DFT results

| Compound | System | Method | Remark | Zirconium 3d binding-energy shift relative to the mean line inside defect-free orthorhombic Hf0.5Zr0.5O2 [eV] | Initial-state part of the Zr 3d CLS referenced to the defect-free o-Hf0.5Zr0.5O2 mean line [eV] | Final-state term of ΔEB(Zr 3d) relative to the mean EB inside defect-free orthorhombic Hf0.5Zr0.5O2 [eV] |
|---|---|---|---|---|---|---|
| orthorhombic Hf0.5Zr0.5O2(100) slab supported on non-crystalline SiO2 | Zr atom (bonded to 6 O at 2.09 to 2.29 Å; 2.1 Å from the defect's centre; 4.1 Å into the orthorhombic Hf0.5Zr0.5O2 from the interface) at an O vacancy (charge 0; 3.0 Å into the orthorhombic Hf0.5Zr0.5O2 from the interface) in a stack | PBEsol ΔSCF on HSE06 geometries | atoms' shifts narrowly missed their lab check; one small model of the interface; the alloy is an ordered stand-in | -0.43 | 0.05 | -0.48 |